First-principles data

SiBr₃Cl adsorbed on the Si-terminated C54 TiSi₂(111) surface was studied in RPBE//rev-vdW-DF2 (remark: the same calculation in rev-vdW-DF2 missed its lab check), where its E_ads (negative if bound) equals 0.26 eV and its ΔEf [HCl(g)/SiH₄(g)/HBr(g)/H₂(g) reference] equals -2.40 eV.
The reaction O-H* + Hf(NMe2)4 → O-Hf(NMe2)3* + HNMe2 (with further changes of bonds; Hf(NMe2)4 = tetrakis(dimethylamido)hafnium) on 4H-SiC(0001) slab with every top-layer silicon atom terminated by one OH group (0.98 nm² surface unit cell) was studied in r²SCAN+rVV10 (remark: not checked against measurements; includes a surface proton's move; on the hexagonally stacked one of this polytype's two terraces; other bonds change too), where its final-state energy with products adsorbed, relative to reactants at infinite separation equals -1.41 eV, its reaction energy including product desorption, relative to the separated reactants equals -1.22 eV and its desorption energy E_des of the gas-phase product equals 0.19 eV.
the gas-phase reaction Hf(NMe2)(OH)3 → Hf(NMe2)(OH)2 + OH was studied in PBE0-D3(BJ), where its interatomic distance from hafnium to the oxygen atom of the leaving ligand in the reactant equals 1.938 Å, its total WMBO to the leaving ligand equals 0.97, its inverse compliance constant of the breaking bond equals 313 N/m, its sum of Bader atomic charges over the leaving ligand in the reactant equals -0.69 e and its electronic dissociation energy with fragments kept at their geometries in the reactant equals 554 kJ/mol.
Within optB88-vdW//rev-vdW-DF2, the conversion of the SiClOC(CH₃)(CHC(CH₃)(O)) adsorbate to acetylacetonate and SiCl adspecies at the Si-terminated (011) face of PtSi (Miller indices for a unit cell with b < a < c) (acac: acetylacetonate) (remark: the same calculation in rev-vdW-DF2 missed its lab check; the barrier may be too low, as DFT didn't follow the whole path) is found to have an activation energy from the adsorbed reactant of 1.67 eV.
the aqueous cleavage of the Si-C bond of Si(OH)3-CH2OH (a cluster model of a low-k film, as made or after a plasma) by HF (3 further explicit waters, etchant at 1 mol/L, associative path) was studied in DLPNO-CCSD(T)/CBS//B3LYP-D4 plus ωB97M-V/SMD solvation (remark: this method missed its lab check), where its Gibbs free energy of the reactant complex relative to the separated reactants at 25 °C equals 27.7 kJ/mol, its Gibbs free energy of the first transition state (Si-F bond formation and 3 H transfers) relative to the separated reactants at 25 °C equals 68.1 kJ/mol, its ΔG(INT) vs. separated reactants (adduct, 25 °C) equals 19.8 kJ/mol, its free energy of the second transition state (Si–C bond breaking, 4 hydrogen transfers) with respect to the isolated reactants at 25 °C equals 163.6 kJ/mol and its free energy of the product complex with respect to the isolated reactants at 25 °C equals -121.4 kJ/mol.
A C atom (in C9H9O3Ru; bonded to 2 H, C and Ru, and to Ru of the surface) of the adsorbed product of the step Ru(dmbd)(CO)3 → C9H9O3Ru* + H* (Ru(dmbd)(CO)3 dissociates at a C-H bond of one of the diene's methyls; dmbd = 2,3-dimethylbutadiene) on adsorbate-free Ru(0001) (surface coverage 0.99 nm⁻²) was studied in PBEsol ΔSCF on r²SCAN+rVV10 geometries (remark: its lab check passed, but had no case like this; the product may have lower forms), where its C 1s BE (vs. EF, one-point calibration to experiment) equals 284.17 eV.
Within B2GP-PLYP-D3(BJ)//ωB97X-D3(BJ), the gas-phase dissociative ionization e⁻ + Ir(acac)(C4H6) → Ir(acac)⁺ + 1,3-C4H6 + 2 e⁻ (acac: acetylacetonato, ligand: butadiene) (remark: not checked against measurements; includes a large, rough spin-orbit shift) is found to have a thermochemical onset at 0 K of 11.36 eV.
Within r²SCAN-D4//ωB97X-D3(BJ), the gas-phase ion-pair formation e⁻ + IrMeCl → IrMe⁺ + Cl⁻ + e⁻ (remark: not checked against measurements; a ground state's spin is unsure) is found to have a thermochemical onset at 0 K of 8.19 eV.
the (10-12) twin boundary in WC-type WC was studied in r2SCAN (remark: not checked against measurements), where its grain boundary energy (γgb) equals 2.43 J m⁻² and its excess volume per unit area equals 0.14 Å.
Within ωB97M-V/SMD//B3LYP-D4 with 12 explicit outer waters, [Hg(H₂O)₆]²⁺ + C₃H₄N₂ ⇌ [Hg(C₃H₄N₂)(H₂O)₅]²⁺ + H₂O in water (ligand, in any protonation state: imidazole) (remark: this method missed its lab check; the method's mean absolute error on like measurements is 1.8 log units) is found to have a log10 of the stability constant at 25 °C of 7.3 and a standard free energy of reaction (ΔG°_r, 25 °C) of -41.6 kJ/mol.
Within B2GP-PLYP-D3(BJ)//ωB97X-D3(BJ), the gas-phase dissociation Ge(NMe2)2 → Ge(NMe2) + NMe2 (remark: not checked against measurements) is found to have a bond dissociation energy at 0 K of 2.93 eV.
Within detailed balance with unit sticking on rev-vdW-DF2, O2 adsorbed on Co/Si-terminated CoSi(100) (remark: this method missed its lab check on binding energies; some starts fell apart, so it may be short-lived) is found to have a log10(kd/s⁻¹) for desorption at 200 °C of -7.6, a log10(kd/s⁻¹) for desorption at 300 °C of -3.4 and a log10(kd/s⁻¹) for desorption at 400 °C of -0.5.
The reaction O-H* + HfCp2Cl2 → O-Hf(C5H5)Cl2* + CpH (HfCp2Cl2 = dichlorobis(cyclopentadienyl)hafnium) on (0001) surface of β-Si₃N₄ with 6.0 OH and 6.0 NH groups per square nanometre (1.50 nm² surface unit cell) was studied in ωB97M-V//r²SCAN+rVV10 (remark: not checked against measurements; the slab has a lower form), where its final-state energy with products adsorbed, relative to reactants at infinite separation equals -0.72 eV, its reaction energy including product desorption, relative to the separated reactants equals -0.53 eV and its desorption energy E_des of the gas-phase product equals 0.19 eV.
Within r²SCAN+rVV10, polar orthorhombic HfO₂ (space group 29) with cation-site La at 6.25% and compensating O vacancies on 1.56% of the O sublattice ((111) film, in-plane biaxial strain -3%, a single quasi-random Hf₃₀La₂O₆₃ configuration) (remark: not checked against measurements) is found to have a mean strain-clamped static permittivity, electronic plus ionic of 21.6, an out-of-plane static dielectric constant at fixed strain of 24.1, an orientationally averaged ε∞ of 4.72, a static dielectric tensor component ε11 at fixed strain, with 1 along the long axis a of 19.0, an ε22^S (static) of 21.9 and a low-frequency dielectric constant along [001], the polar axis, at constant strain of 24.0.
Within binary-encounter-Bethe (BEB) theory on Hartree-Fock orbitals with an ωB97M-V threshold, gaseous In(allyl) (name: (allyl)indium) (remark: not checked against measurements; a structure keeps a stray imaginary mode) is found to have a total electron ionization (EI) cross-section maximum of 12.4 Å² and an electron ionization (EI) cross-section peak energy of 68 eV.
A free-standing 0.72 nm thick (100) film of nickel monoaluminide (NiAl) (space group Pm-3m) (5-atomic-layer slab, Al termination on both surfaces, ordered Cl overlayer adsorbed on the upper one at a coverage of 6.1 atoms/nm², 300 K, current ∥ [010]) was studied in RPBE on rescaled r²SCAN geometries (remark: not checked against measurements; for the clean film: a slightly lower magnetic state may exist), where its ballistic conductance relative to the clean film along the same crystal direction equals 0.637.